formula; symmetry; case; functional; calculated energy gap [eV]
B2PAs; I-42d, tetragonal; uniaxial strain ∥ [001]: -0.8%; HSE06; 1.7